{"compound": "Pt₃InSn₅", "space_group": "Imm2", "method": "r²SCAN", "energy of formation [eV per atom]": -0.49}
{"compound": "CsHf₂OTe₂", "space_group": "P4/mmm", "method": "r2SCAN+rVV10", "energy of formation [eV per atom]": -1.64}
{"compound": "BaPtSi3", "space_group": "I4mm", "method": "r²SCAN", "energy of formation [eV per atom]": -0.64}
{"compound": "carborundum", "space_group": "Pbca", "method": "r²SCAN", "energy of formation [eV per atom]": -0.24, "experiment": "SiC (cubic, beta, F-43m): formation enthalpy -65.3 kJ/mol (298.15 K)"}